Sb4Se3Te3 in P-1, P substituting for Se (6-fold site), 1 in 9 by PET-OMat-S+D3(BJ) (machine-learned potential) -> substitution energy E_sub 1.09 eV
WSBr in F-43m, No. 216, Re replacing W (Re_W), 1 in 8 by MACE-MPA-0 (machine-learned potential) -> substitution energy E_sub 0.40 eV
GaAl4P5 in Cm, No. 8, Ge replacing Al (Ge_Al) (site 1 of 2), 1 in 12 by SevenNet-0 (machine-learned potential) -> substitution energy E_sub 1.28 eV
SiSn in P3m1, No. 156, Bi replacing Sn (Bi_Sn) (next to 4 Sn), 1 in 12 by PBE -> substitution energy E_sub 0.54 eV
NbMo2CN2 in P3m1, No. 156, F replacing C (F_C), 1 in 4 by r2SCAN -> substitution energy E_sub 0.38 eV
TiN, H replacing N (H_N), 1 in 16 by PBEsol -> substitution energy E_sub 2.38 eV
TiSnS4 in Imma, No. 74, Zr replacing Sn (Zr_Sn), 1 in 6 by PBE -> substitution energy E_sub -3.69 eV
Li2CdZnF6 in R3, Na substituting for Li (3-fold site), 1 in 8 by PBE (remark: doubtful: it includes the strain energy of another functional's geometry) -> substitution energy E_sub 0.49 eV